Computed values

BaCa10Mg2 (Fmmm) by r2SCAN meta-GGA => Ba 5p orbital occupancy per atom 6.0, DOS-weighted average of E − EF over occupied Ba 5p states -14.65 eV
LiCa2PuTe4 (P2/m) by r²SCAN+rVV10 => Pu 6d orbital occupancy per atom 2.2, Pu 5f orbital occupancy per atom 5.4, DOS-weighted average of E − E_VBM over occupied Pu 5f states -0.87 eV, Te 5s orbital occupancy per atom 1.7, DOS-weighted average of E − E_VBM over occupied Te 5s states -10.42 eV, Te 5p orbital occupancy per atom 5.0
C4H8CuO6 (P-1) by r²SCAN+rVV10 => O 2p orbital occupancy per atom 4.8, DOS-weighted average of E − E_VBM over occupied O 2p states -4.20 eV
Sc4ZnAl3 (R-3m) by r2SCAN meta-GGA => Sc 3d orbital occupancy per atom 2.0, DOS-weighted average of E − EF over occupied Sc 3d states -1.72 eV, Zn 3d orbital occupancy per atom 9.9, DOS-weighted average of E − EF over occupied Zn 3d states -7.32 eV, Al 3p orbital occupancy per atom 2.5, DOS-weighted average of E − EF over occupied Al 3p states -2.51 eV
ordered ScPdGa0.5Al1.5 (Cm) by r2SCAN meta-GGA => Ga 4p orbital occupancy per atom 2.5, DOS-weighted average of E − EF over occupied Ga 4p states -2.98 eV, Al 3p orbital occupancy per atom 2.3, DOS-weighted average of E − EF over occupied Al 3p states -3.02 eV
TlVAsI6 (P312) by r²SCAN+U+rVV10 => Tl 6s orbital occupancy per atom 2.0, DOS-weighted average of E − E_VBM over occupied Tl 6s states -4.43 eV, Tl 6p orbital occupancy per atom 1.0, V 3d orbital occupancy per atom 3.7, DOS-weighted average of E − E_VBM over occupied V 3d states -0.83 eV, As 4s orbital occupancy per atom 2.0
K2CdO2 (Pbcn) by r2SCAN meta-GGA => K 3p orbital occupancy per atom 6.0, DOS-weighted average of E − E_VBM over occupied K 3p states -12.89 eV, Cd 4d orbital occupancy per atom 10, DOS-weighted average of E − E_VBM over occupied Cd 4d states -6.66 eV, O 2p orbital occupancy per atom 5.3, DOS-weighted average of E − E_VBM over occupied O 2p states -1.02 eV
MnCoPdAl (F-43m) by r2SCAN meta-GGA => Mn 3d orbital occupancy per atom 5.6, DOS-weighted average of E − EF over occupied Mn 3d states -2.56 eV, Co 3d orbital occupancy per atom 7.9, DOS-weighted average of E − EF over occupied Co 3d states -1.87 eV, Pd 4d orbital occupancy per atom 9.3, DOS-weighted average of E − EF over occupied Pd 4d states -4.11 eV
Mg2ZrRh (P4mm) by r2SCAN meta-GGA => Zr 4d orbital occupancy per atom 3.2, DOS-weighted average of E − EF over occupied Zr 4d states -2.16 eV, Rh 4d orbital occupancy per atom 8.5, DOS-weighted average of E − EF over occupied Rh 4d states -2.90 eV
Zr4In2CP (P-3m1) by r2SCAN meta-GGA => C 2p orbital occupancy per atom 3.3, DOS-weighted average of E − EF over occupied C 2p states -3.06 eV, P 3p orbital occupancy per atom 3.6, DOS-weighted average of E − EF over occupied P 3p states -4.14 eV
Sc4Rh2PdSn (R-3m) by r2SCAN meta-GGA => Sn 5s orbital occupancy per atom 1.4, DOS-weighted average of E − EF over occupied Sn 5s states -8.17 eV, Sn 5p orbital occupancy per atom 3.3, DOS-weighted average of E − EF over occupied Sn 5p states -3.07 eV
RbK2CdH5 (I4/mcm) by r2SCAN meta-GGA => H 1s orbital occupancy per atom 1.6, DOS-weighted average of E − E_VBM over occupied H 1s states -1.49 eV
BaCeSe4 (C2/m) by r²SCAN+rVV10 => Ba 5p orbital occupancy per atom 6.0, DOS-weighted average of E − EF over occupied Ba 5p states -12.64 eV, Ce 5d orbital occupancy per atom 2.1, Ce 4f orbital occupancy per atom 1.0, DOS-weighted average of E − EF over occupied Ce 4f states -0.89 eV, Se 4p orbital occupancy per atom 4.6
LaRuSi (P4/nmm) by r2SCAN meta-GGA => La 5d orbital occupancy per atom 2.2, DOS-weighted average of E − EF over occupied La 5d states -1.96 eV, La 4f orbital occupancy per atom 0.2, DOS-weighted average of E − EF over occupied La 4f states -1.78 eV, Ru 4d orbital occupancy per atom 7.4, DOS-weighted average of E − EF over occupied Ru 4d states -2.53 eV
Pt4AuZn5 (P4/mmm) by r2SCAN meta-GGA => Pt 5d orbital occupancy per atom 9.3, DOS-weighted average of E − EF over occupied Pt 5d states -3.48 eV, Au 5d orbital occupancy per atom 9.8, DOS-weighted average of E − EF over occupied Au 5d states -5.21 eV, Zn 3d orbital occupancy per atom 10, DOS-weighted average of E − EF over occupied Zn 3d states -7.56 eV
BaCr2O7 (C2/c) by r2SCAN meta-GGA => Ba 5p orbital occupancy per atom 5.9, DOS-weighted average of E − E_VBM over occupied Ba 5p states -9.63 eV, Cr 3d orbital occupancy per atom 3.9, DOS-weighted average of E − E_VBM over occupied Cr 3d states -3.39 eV, O 2p orbital occupancy per atom 4.7, DOS-weighted average of E − E_VBM over occupied O 2p states -1.88 eV